[r2SCAN+rVV10] bare TiN(100) slab, full inhibitor layer of 1-octanethiol (bound by OctSH → C8H17S* + ½ H2), surface cell area 1.78 nm², 5.6 molecules nm⁻² (remark: this method missed its lab check on layers' densities and losses; the layer may not be full): mean reaction energy per molecule = -1.81 eV, re-adsorption reaction energy of the least strongly bound molecule = -1.98 eV
[rev-vdW-DF2//r2SCAN+rVV10] bare Cu(111) surface, full inhibitor layer of (dimethylamino)dimethyl(octyl)silane (bound by SiMe2(nOct)(NMe2) → SiC12H28N* + ½ H2), surface cell area 1.48 nm², 1.3 molecules nm⁻² (remark: r2SCAN+rVV10 missed its lab check on layers' densities and losses): mean reaction energy per molecule = -0.55 eV, re-adsorption reaction energy of the least strongly bound molecule = -0.60 eV
[rev-vdW-DF2//r2SCAN+rVV10] bare Ru(0001) surface, full inhibitor layer of methanethiol (bound by MeSH → CH3S* + ½ H2), surface cell area 1.57 nm², 6.3 molecules nm⁻² (remark: r2SCAN+rVV10 missed its lab check on layers' densities and losses): mean reaction energy per molecule = -1.93 eV, re-adsorption reaction energy of the least strongly bound molecule = -1.49 eV
[optB88-vdW//r2SCAN+rVV10] amorphous SiO2 surface bearing 4.1 OH groups per nm², full inhibitor layer of phenol (bound by phenol + OH* → C6H5O* + H2O), surface cell area 1.45 nm², 4.1 molecules nm⁻² (remark: r2SCAN+rVV10 missed its lab check on layers' densities and losses; one patch of a glass that a learned potential made; the slab has a lower form; this layer may not form): mean reaction energy per molecule = -0.25 eV, re-adsorption reaction energy of the least strongly bound molecule = 0.06 eV
[RPBE//r2SCAN+rVV10] W(110) + (2×1)-O(3-fold hollow) at θ = 1/2, full inhibitor layer of (dimethylamino)trimethylsilane (bound by SiMe3(NMe2) → SiC3H9* + C2H6N*), surface cell area 1.70 nm², 1.2 molecules nm⁻² (remark: r2SCAN+rVV10 missed its lab check on layers' densities and losses; sensitive to the site): mean reaction energy per molecule = 0.43 eV, re-adsorption reaction energy of the least strongly bound molecule = 0.72 eV
[ωB97M-V//r2SCAN+rVV10] amorphous Al2O3 surface bearing 7.2 OH groups per nm², full inhibitor layer of phenol (bound by phenol + OH* → C6H5O* + H2O), surface cell area 1.11 nm², 3.6 molecules nm⁻² (remark: r2SCAN+rVV10 missed its lab check on layers' densities and losses; one patch of a glass that a learned potential made; the slab has a lower form): mean reaction energy per molecule = -0.50 eV, re-adsorption reaction energy of the least strongly bound molecule = -0.44 eV
[ωB97M-V//r2SCAN+rVV10] amorphous Si3N4 with 4.3 NH2 and 4.3 NH per nm², full inhibitor layer of dichlorodimethylsilane (bound by SiMe2Cl2 + H* → SiC2H6Cl* + HCl), 1.16 nm² cell, 2.6 molecules per nm² (remark: r2SCAN+rVV10 missed its lab check on layers' densities and losses; one patch of a glass that a learned potential made; the slab has a lower form): mean reaction energy per molecule = -0.13 eV, re-adsorption reaction energy of the least strongly bound molecule = 0.01 eV
[RPBE//r2SCAN+rVV10] bare Mo(110) surface, full inhibitor layer of diethyl disulfide (bound by Et2S2 → 2 C2H5S*), surface cell area 1.54 nm², 2.6 molecules nm⁻² (remark: r2SCAN+rVV10 missed its lab check on layers' densities and losses): mean reaction energy per molecule = -3.14 eV, re-adsorption reaction energy of the least strongly bound molecule = -1.80 eV
[optB88-vdW//r2SCAN+rVV10] a-HfO2 surface covered with fluorine at 6.7 atoms/nm², full inhibitor layer of aniline (bound by aniline → aniline*), surface cell area 1.19 nm², 3.3 molecules nm⁻² (remark: r2SCAN+rVV10 missed its lab check on layers' densities and losses; one patch of a glass that a learned potential made; the slab has a lower form): mean reaction energy per molecule = -1.46 eV, re-adsorption reaction energy of the least strongly bound molecule = -1.13 eV